DFT results

Compound; Symmetry; Method; Result; expt.
Ba3SnBr2; Immm; r2SCAN+rVV10; "small-sphere absorption in water over the 400–700 nm range 19 μm²/μm³; small-sphere absorption in water over the 700–1350 nm range 7.3 μm²/μm³"; -
Mg3As2; R-3c; DFT-r2SCAN; calculated smallest valence-to-conduction band separation at the same k-point 1.39 eV; Mg3As2 (cubic, Ia-3): band gap 2.6 eV
hcp Kr; -; r2SCAN+rVV10; average volume per atom 43 A^3/atom; -
Be12Co; I4/mmm; DFT-r2SCAN; "avg. Bader vol. (Co) 14.2 Å³; avg. Bader vol. (Be) 3.3 Å³"; -
RuNiCaGe2; I-4m2; DFT-r2SCAN; "calcium 3d density of states at the Fermi energy per eV per calcium atom 0.21; nickel 3d density of states at the Fermi energy per eV per nickel atom 0.25; ruthenium 4d density of states at the Fermi energy per eV per ruthenium atom 0.52; germanium 4s density of states at the Fermi energy per eV per germanium atom 0.035; germanium 4p density of states at the Fermi energy per eV per germanium atom 0.19"; -
PuBr2; P-3m1; r2SCAN+rVV10; "avg. Bader vol. (Pu) 23.2 Å³; avg. Bader vol. (Br) 34.0 Å³"; -
LaPbNaCl6; P-31c; r2SCAN+rVV10; "unsigned quadrupole coupling constant (QCC) of Cl 11.3 MHz; highest NQR transition frequency for Cl 5.98 MHz"; -
Al3Mo; Immm; DFT-r2SCAN; "avg. Bader vol. (Mo) 26.4 Å³; avg. Bader vol. (Al) 11.2 Å³"; -
Am2LaN3; C2/m; DFT-r2SCAN; average volume per atom 16 A^3/atom; -
Rb3Y3PuO8; R-3m; DFT-r2SCAN; "valence band effective density of states Nv at room temperature 3.1e+20 cm^-3; energy separation to the next valence band of the same spin 0.01 eV; energy distance to the opposite-spin VBM 1.88 eV"; -
Cd3NaKO4; Cm; DFT-r2SCAN; "hole effective mass along b 0.89 m0; hole effective mass along a direction 21° from [101] 12 m0; hole effective mass along a direction 3° from [10−1] 18 m0"; -
La5Ge2Sb; I4/mcm; DFT-r2SCAN; "unsigned quadrupole coupling constant (QCC) of Sb 9.30 MHz; highest NQR transition frequency for Sb 2.79 MHz"; -
Pd3Sr2Sb3; Immm; r2SCAN+rVV10; "small-sphere absorption in water over the 400–700 nm range 19 μm²/μm³; small-sphere absorption in water over the 700–1350 nm range 9.2 μm²/μm³"; -
Zr3C2O; C2/m; DFT-r2SCAN; "average Zr Bader charge 1.95 e; average C Bader charge -2.17 e; average O Bader charge -1.50 e"; -
Zr6ZnTe2; P-62m; DFT-r2SCAN; bulk modulus 115 GPa; -
V2Ir9Pt; P4/mmm; DFT-r2SCAN; "C11 552 GPa; C12 248 GPa; C13 236 GPa; C33 561 GPa; C44 236 GPa; C66 276 GPa"; -